Task: estimate the r2SCAN result for the Si–H complex (Si_Hf–Hᵢ) in monoclinic hafnium(IV) oxide [P2₁/c] (charge -1, atom: O with 3 Hf at 2.06 to 2.11 Å, 2.0 Å from the defect).
Answer: ground-state Bader charge of O -1.28 e and Bader charge difference Δq of O (defective minus pristine crystal) 0.07 e